| crystal | theory | result |
|---|---|---|
| S-doped Mo Σ3(111) GB (substitution at the compact site) | LDA (VASP, on a learned potential's structure) | per-defect segregation energy -2.20 eV; grain boundary energy per unit area -0.0488 J m⁻² |
| S-doped Ru (21-30) GB (substitutional, loose site) | PET-MAD (a learned potential) | per-defect segregation energy -0.349 eV; grain boundary energy per unit area 1.32 J m⁻²; grain boundary expansion 0.800 Å |
| Σ3(112) molybdenum grain boundary with carbon segregated to interstitial site 1 | PET-MAD (a learned potential) | per-defect segregation energy -1.34 eV; grain boundary energy per unit area -1.17 J m⁻²; grain boundary expansion 0.456 Å |
| Σ9(221) grain boundary in Cu with substitutional S at the loose site (2-fold supercell) | r²SCAN | per-defect segregation energy -0.627 eV; grain boundary energy per unit area 0.605 J m⁻²; grain boundary expansion 0.597 Å |
| C-doped Cu Σ13(510) GB (C_i at site 1 + C_Cu at the open site + vacancy at the tight site) | PET-MAD (a learned potential) | per-defect segregation energy -0.869 eV; grain boundary expansion 0.791 Å |